rVV10 gives a neutral vacant Br site (VBr) (site 1 of 8) in Br<sub>12</sub>Ca<sub>2</sub>HfTh [No. 25] (calculated in a cell of 32 atoms) (remark: doubtful) a net spin moment of the cell of 0.333 μB and a largest spin moment on one atom of 0.110 μB.
HISS predicts that a neutral native P interstitial (P<sub>i</sub>) in MnPPt<sub>5</sub> [No. 123] (calculated in a cell of 28 atoms) has a net spin moment of the cell of 18.94 μB and a largest spin moment on one atom of 4.479 μB.
DFT (PBEsol) predicts that a neutral vacant O site (VO) (4-fold site) in ILiNi<sub>2</sub>O<sub>6</sub> [No. 146] (calculated in a cell of 40 atoms) has a net spin moment of the cell of 0.000 μB and a largest spin moment on one atom of 1.280 μB.
DFT (r2SCAN) gives a neutral Al-on-Se antisite (AlSe) (site 2 of 2) in Al<sub>2</sub>CaSe<sub>4</sub> [No. 66] (calculated in a cell of 28 atoms) a net spin moment of the cell of 1 μB and a largest spin moment on one atom of 0.218 μB.
optPBE-vdW predicts that a neutral Bi interstitial in CuBiMo2O8 [P1] (36-atom cell) has a net spin moment of the cell of 1.001 μB and a largest spin moment on one atom of 0.676 μB.
hybrid DFT (HSE06) gives substitutional Ti on the Cd site (TiCd) in zinc-blende CdS (1 out of 16) (remark: doubtful) a net spin moment of the cell of 1.999 μB and a largest spin moment on one atom of 1.570 μB.
DFT (r2SCAN) predicts that substitutional Sn on the Sb site (SnSb) (site 2 of 5) in Ga<sub>4</sub>In<sub>2</sub>PSb<sub>5</sub> [No. 156] (5% Sn doping) (remark: doubtful) has a net spin moment of the cell of 0.459 μB and a largest spin moment on one atom of 0.027 μB.
DFT (PBEsol) gives a neutral vacant N site (VN) (site 2 of 6) in AlIn<sub>2</sub>N<sub>3</sub> [No. 156] (calculated in a cell of 36 atoms) (remark: doubtful) a net spin moment of the cell of 0.114 μB and a largest spin moment on one atom of 0.009 μB.
DFT (PBEsol) predicts that substitutional Pd on the Ca site (PdCa) in Al<sub>2</sub>Ca<sub>2</sub>O<sub>5</sub> [No. 46] (25% Pd doping) has a net spin moment of the cell of 2 μB and a largest spin moment on one atom of 1.186 μB.
DFT (r2SCAN) predicts that a neutral vacant Mg site (VMg) (next to 3 S and 1 Se) in CdMgSSe [No. 8] (calculated in a cell of 36 atoms) has a net spin moment of the cell of 2 μB and a largest spin moment on one atom of 0.502 μB.
r2SCAN+rVV10 gives a neutral P interstitial in In8PAs3Sb4 [R3m] (48-atom cell) a net spin moment of the cell of 1.014 μB and a largest spin moment on one atom of 0.329 μB.
DFT (PBEsol) gives As substituting for S (site 2 of 2) in Rb2Ag2GeS4 [C2/c] (1 in 16) a net spin moment of the cell of 1 μB and a largest spin moment on one atom of 0.261 μB.
MGGAC predicts that Cu substituting for Si in CdI2-type SiS2 [P-3m1] (1 in 9) (remark: doubtful) has a net spin moment of the cell of 1 μB.
DFT (LDA) predicts that substitutional Fe on the Ga site (FeGa) (site 1 of 3) in As<sub>3</sub>Ga<sub>2</sub>In [No. 25] (1 out of 8) (remark: doubtful: the moment doesn't fit the electron count, so bands are partly filled on this k-mesh) has a net spin moment of the cell of 4.102 μB and a largest spin moment on one atom of 2.981 μB.
PBEsol+SOC gives substitutional Ge on the N site (GeN) (5-fold site) in CsH<sub>6</sub>Li<sub>2</sub>N<sub>3</sub> [No. 63] (1 out of 12) a net spin moment of the cell of 0.999 μB, a largest spin moment on one atom of 0.307 μB and a largest orbital moment on one atom, in size of 0.000 μB.
DFT (PBEsol) predicts that substitutional Si on the P site (SiP) in CsCuNaP [No. 11] (1 out of 8) (remark: doubtful: the moment doesn't fit the electron count, so bands are partly filled on this k-mesh) has a net spin moment of the cell of 0.759 μB and a largest spin moment on one atom of 0.108 μB.
DFT (PBEsol) gives substitutional Li on the Hg site (LiHg) in HgSSe<sub>2</sub>Zn<sub>2</sub> [No. 156] (1 out of 4) (remark: doubtful: the moment doesn't fit the electron count, so bands are partly filled on this k-mesh) a net spin moment of the cell of 0.555 μB and a largest spin moment on one atom of 0.113 μB.
DFT (LDA) gives substitutional Ti on the Sb site (TiSb) in Cs<sub>2</sub>HSbSn [No. 2] (1 out of 6) (remark: doubtful: the moment doesn't fit the electron count, so bands are partly filled on this k-mesh) a net spin moment of the cell of 1.111 μB and a largest spin moment on one atom of 1.144 μB.
hybrid DFT (HSE06) predicts that substitutional Sn on the Nb site (SnNb) in orthorhombic perovskite KNbO<sub>3</sub> (1 out of 8) (remark: doubtful) has a net spin moment of the cell of 0.991 μB.
N12 predicts that a neutral B vacancy in CoGaB2O6 [R-3] (40-atom cell) (remark: doubtful: the moment doesn't fit the electron count, so bands are partly filled on this k-mesh) has a net spin moment of the cell of 6.346 μB and a largest spin moment on one atom of 2.444 μB.
DFT (PBEsol) gives Pb substituting for Al in Ca3Al2P4 [C2/c] (1 in 8) a net spin moment of the cell of 0.978 μB and a largest spin moment on one atom of 0.103 μB.
hybrid DFT (HSE06) predicts that a neutral In-on-Se antisite (InSe) (3-fold site) in InSe<sub>2</sub>Y [No. 160] (calculated in a cell of 28 atoms) (remark: doubtful) has a net spin moment of the cell of 0.500 μB and a largest spin moment on one atom of 0.046 μB.
r2SCAN+D3(BJ)-ATM predicts that a neutral Al-on-Sb antisite (AlSb) (site 5 of 7) in Al<sub>2</sub>Ga<sub>3</sub>In<sub>2</sub>Sb<sub>7</sub> [No. 44] (calculated in a cell of 28 atoms) (remark: doubtful) has a net spin moment of the cell of 0.296 μB and a largest spin moment on one atom of 0.047 μB.
DFT (r2SCAN) predicts that Al<sub>6</sub>CoNi<sub>2</sub>Pt<sub>3</sub> [No. 12] has a net spin moment of the cell of 3.097 μB and a largest spin moment on one atom of 1.460 μB.